| formula | case | theory | remark | result |
|---|---|---|---|---|
| B- and P-doped silica glass with B:P:Si = 3:2:14 (simulated as Si28B6P4O75) | reaction P=O + NH3 → P(NH2)-OH of one molecule with one P=O bond, for a typical P=O bond of 1.45 Å, d(P–O) = 1.45, 1.56, 1.57, 1.58 Å at the attacked P, doubly bonded O coordinated to 1 P | r2SCAN+rVV10 | the glass is a bond-switching model | zero-point correction to the energy of the molecule beside the bond before it reacts (relative to the free gas and the empty glass) 0.05 eV; zero-point correction to the transition-state energy (relative to the free gas and the empty glass) -0.01 eV; zero-point correction to the reaction energy (from the free gas and the empty glass) 0.13 eV |
| amorphous Al2SiO5 | reaction Si-O + NH3 → Si-NH2 + H-O of one molecule with one Si-O bond, at one 1.61 Å bond picked as typical, with the attacked Si bonded to 4 O, and the leaving O to 1 Si and 1 Al at an angle of 150° to the bond | r2SCAN+rVV10 | a learned potential made the glass; other bonds change too | zero-point correction to the energy of the molecule beside the bond before it reacts (relative to the free gas and the empty glass) 0.21 eV |
| non-crystalline Zn2SiO4 | reaction Zn-O + H2O → Zn-OH + H-O of one molecule with one Zn-O bond, one representative bond of length 1.96 Å between the attacked Zn (bound to 4 O) and the departing O (bound to 1 Si and 2 Zn, at 113° and 121° to the bond) | r2SCAN+rVV10 | a learned potential made the glass; other bonds change too | zero-point correction to the energy of the molecule beside the bond before it reacts (relative to the free gas and the empty glass) 0.12 eV; zero-point correction to the transition-state energy (relative to the free gas and the empty glass) 0.03 eV; zero-point correction to the reaction energy (from the free gas and the empty glass) 0.14 eV |
| hydrogen-free a-SiOC containing 9 at.% carbon (Si42C10O64 cell) | reaction Si-C + H2 → Si-H + H-C of one molecule with one Si-C bond, single typical site, bond length 1.92 Å, target Si coordination: 2 O and 2 C, leaving C coordination: 4 Si, angles to the bond at C: 100°, 110°, 113° | r2SCAN+rVV10 | the glass is a bond-switching model | zero-point correction to the energy of the molecule beside the bond before it reacts (relative to the free gas and the empty glass) 0.22 eV; zero-point correction to the reaction energy (from the free gas and the empty glass) 0.29 eV |
| a-Si:H with C_H = 10 at.% (simulation cell: H12Si108) | reaction Si-H + HF → Si-F + H2 of one molecule with one Si-H bond, at one 1.5 Å bond picked for a low product, with the attacked Si bonded to 1 H and 3 Si, and the leaving H to 1 Si | r2SCAN+rVV10 | a learned potential made the glass; some cells of the glass have a lower form | zero-point correction to the energy of the molecule beside the bond before it reacts (relative to the free gas and the empty glass) 0.04 eV; zero-point correction to the transition-state energy (relative to the free gas and the empty glass) -0.05 eV; zero-point correction to the reaction energy (from the free gas and the empty glass, with the by-product removed to the gas) -0.12 eV |
| hydrogenated amorphous silicon carbonitride (SiCN:H) with 39% H (modelled as Si36N22C28H54) | reaction Si-N + H2S → Si-SH + H-N of one molecule with one Si-N bond, at one 1.79 Å bond picked for a low product, with the attacked Si bonded to 4 N, and the leaving N to 3 Si at angles of 112° and 127° to the bond | r2SCAN+rVV10 | the glass is a bond-switching model | zero-point correction to the energy of the molecule beside the bond before it reacts (relative to the free gas and the empty glass) 0.05 eV; zero-point correction to the transition-state energy (relative to the free gas and the empty glass) 0.01 eV; zero-point correction to the reaction energy (from the free gas and the empty glass) 0.16 eV |
| a-SiN:H ([H] = 20 at.%, cell composition Si44N62H26) | reaction Si-H + HF → Si-F + H2 of one molecule with one Si-H bond, for a single 1.47 Å bond judged typical, the attacked silicon binding hydrogen at 1.47 Å and three nitrogen atoms at 1.72, 1.75 and 1.85 Å, the leaving hydrogen binding 1 Si | r2SCAN+rVV10 | the glass is a bond-switching model; other bonds change too | zero-point correction to the energy of the molecule beside the bond before it reacts (relative to the free gas and the empty glass) 0.08 eV |
| a-SiC:H with 42 at.% H (modeled as Si40C44H60) | reaction Si-CH3 + NH3 → Si-NH2 + CH4 of one molecule with one Si-CH3 bond, single typical site, bond length 1.88 Å, first shell of target Si: 4 C, of leaving C: 3 H and 1 Si, angles to the bond at C: 106°, 108°, 120° | r2SCAN+rVV10 | the glass is a bond-switching model | zero-point correction to the energy of the molecule beside the bond before it reacts (relative to the free gas and the empty glass) 0.11 eV; zero-point correction to the transition-state energy (relative to the free gas and the empty glass) -0.01 eV; zero-point correction to the reaction energy (from the free gas and the empty glass, with the by-product removed to the gas) -0.02 eV |